Simulation summary

| compound | case | functional | rise of the leaving fragment at t = 44.68 fs [Å] | rise of the leaving fragment at t = 52.27 fs [Å] | rise of the leaving fragment at t = 60.22 fs [Å] | rise of the leaving fragment at t = 88.57 fs [Å] | rise of the leaving fragment at t = 105.07 fs [Å] |
|---|---|---|---|---|---|---|---|
| AlN(0001), with NH2 on three in four of the top Al atoms and NH3 on the rest | recoil ejection of Al(NH3) from the surface, kick along the outward normal to the group Al(NH3) as a whole, which has 3 Al-N bonds to the surface and whose Al lies 2.54 Å below the highest atom, 1.00 nm² cell at 0 K, one trajectory after a recoil of 23.66 eV, the departing fragment being the kicked atoms with any ligands that hung on them, less any that have broken away | r²SCAN molecular dynamics | 3.54 | 4.02 | 4.52 | 5.04 | 5.52 |